DFT results

sodium cobalt fluoride (Na2Co2F7) in C2/m by r²SCAN+U → magnetic moment per atom 0.09 μB/atom
C22H18CdN8O8 in P-1 by r²SCAN+rVV10 → N–H nearest-neighbor distance 1.03 Å, C–H nearest-neighbor distance 1.08 Å, C–O nearest-neighbor distance 1.23 Å, O–N nearest-neighbor distance 1.24 Å, C–N nearest-neighbor distance 1.34 Å, closest C–C contact distance 1.38 Å
MgAu3 intermetallic in P6_3/mmc by r2SCAN → ε_2 at 3 eV excluding the intraband (Drude) term 7.0, ε_2 at 5 eV excluding the intraband (Drude) term 4.2
MgPt3O8 in R-3m by r²SCAN+rVV10 → real part ε_1 of the complex permittivity for 633 nm light 4.6, imaginary part of the relative permittivity at 633 nm 2.1
ScMgIrPt intermetallic in F-43m by r2SCAN → V/N 16.0 Å³/atom
NaLiFe2Si4O12 in C2 by HSE06 → computed smallest direct gap 4.03 eV
Sr2Ag4AuZn3 in P-4m2 by r2SCAN → average net Bader charge per Sr atom 1.44 e, average net Bader charge per Ag atom -0.53 e, average net Bader charge per Au atom -0.75 e, average net Bader charge per Zn atom 0.00 e
MgScGaS4 in Imma by r2SCAN → average net Bader charge per Mg atom 1.70 e, average net Bader charge per Sc atom 1.89 e, average net Bader charge per Ga atom 1.38 e, average net Bader charge per S atom -1.24 e
FeAg3Cl2F6 in C2/m by r²SCAN+U → mean Bader atomic volume of silver 16.9 Å3, mean Bader atomic volume of iron 7.4 Å3, mean Bader atomic volume of chlorine 24.4 Å3, mean Bader atomic volume of fluorine 14.4 Å3
Er2SiAt2 in P-3m1 by r²SCAN+rVV10 → electron effective mass in the ab plane 0.22 m_e, electron effective mass along the c axis 1.7 m_e
godlevskite (Ni9S8) by r2SCAN → mean Bader atomic volume of nickel 10.7 Å3, mean Bader atomic volume of sulfur 17.7 Å3
rubidium cerium neodymium sulfide (Rb3Ce2NdS6) in C2/m by r²SCAN+rVV10 → mean Bader atomic volume of rubidium 28.1 Å3, mean Bader atomic volume of cerium 20.7 Å3, mean Bader atomic volume of neodymium 19.5 Å3, mean Bader atomic volume of sulfur 34.6 Å3